Computed values

HSE06 predicts that cubic dimagnesium carbide (#225) has a calculated largest gap near EF of 1.402 eV and a calculated ε(lowest unoccupied) − ε(highest occupied) of 1.402 eV.
r2SCAN gives a Co substitutional on Ir in trigonal Sc6IrTe2 (#157) (site fraction 1/6) a cell parameter a of 7.741 angstrom, a c-axis length of 3.822 angstrom, a ⟨d⟩ from the doped site to its 9 NNs of 2.737 angstrom and a relative change in volume per atom of -0.408 %.
r2SCAN predicts that Ge substituting for C in rock-salt TaC (Fm-3m) (1 in 27) has a substitutional energy of 4.39 eV.
HISS+SOC predicts that the (1 0 0) surface plane of tetragonal RuRh2Pt (#139) (5.7 Å thick film) has an E_vac − EF of 5.02 eV.